DFT results

Calculations on indium at the magnesium position (next to 7 Mg and 7 Sc) in ScMg2 in #141 (12.5% In) with PBE yield a lattice constant a of 4.509 Å, a lattice constant c of 27.28 Å, a mean distance from the doped site to its 14 nearest neighbours of 3.376 Å and a change in volume per atom of 0.520 %.